Computed values

With HSE06, we obtain for F on O's site next to Ge on Al's site in alpha-Al2O3 in R-3c (charge -1, spin 1/2, about C1 symmetry, nucleus: O with 3 Al at 1.79 to 1.88 Å, 2.65 Å from the atom with the most spin) (remark: this charge is never the stable one) a PAW-sphere p spin population of the atom of 0.021 electrons. Calculations on a Sc-for-Hf substitution next to a Zr-for-Hf substitution (ScHf–ZrHf) in monoclinic hafnia (charge 0, spin 1/2, about C1 symmetry, nucleus: O with 3 Hf at 2.03 to 2.16 Å, 2.76 Å from the atom with the most spin) with HSE06 yield a PAW-sphere p spin population of the atom of 0.047 electrons.